First-principles data

At the DFT (r2SCAN) level, IrHf2VO8 (Cmm2) shows a crystallographic density D_x of 8.886 g/cc, an average distance from each atom to its closest neighbor of 1.943 Å, a cell length a of 6.639 Å, a unit cell dimension b of 6.687 Å, a unit cell dimension c of 6.130 Å and a mean distance d_avg of the 6 nearest atoms from the V site of 1.905 Å.

Measurements on unstrained BaCl2 (orthorhombic, Pnma) find a density of 3.86 g/cm³ (298 K). At the DFT (PBEsol) level, cubic BaCl2 (Fm-3m) (+0.5% uniaxial deformation along [001]) shows a crystallographic density D_x of 3.636 g/cc, an average distance from each atom to its closest neighbor of 3.137 Å, a smallest first-neighbour distance of chlorine of 3.137 Å, a longest Cl–X distance (X = first-shell neighbor) of 3.137 Å and an average strain perpendicular to the loading direction of -0.141 %.

According to PBE+D3(BJ), trigonal ordered Mo0.5W0.5SSe (P3m1) has a crystallographic density D_x of 7.495 g/cc, an average distance from each atom to its closest neighbor of 2.458 Å, a cell length a of 3.213 Å, a unit cell dimension c of 24.88 Å and a mean distance d_avg of the 6 nearest atoms from the W site of 2.446 Å.

At the DFT (PBEsol) level, orthorhombic ordered Ge0.25Si0.75O2 (Cmmm) shows a crystallographic density D_x of 4.790 g/cc and an average distance from each atom to its closest neighbor of 1.781 Å.